Calculated properties

[Cd(H2O)7]2+ (solvent: water), capped trigonal prismatic, singlet by B3LYP-D4/C-PCM with no outer waters -> shortest bond length from Cd to water 2.363 Å, longest bond length from Cd to water 2.434 Å